First-principles data

DFT (LDA) predicts that KAu (potassium auride) (No. 225) (remark: without LO-TO splitting) has a top optical phonon of 113 cm-1. DFT (LDA) gives ScZrRuCo (No. 216) (at the lattice parameters of ScZrRuIr) (remark: without LO-TO splitting) a top optical phonon of 241 cm-1.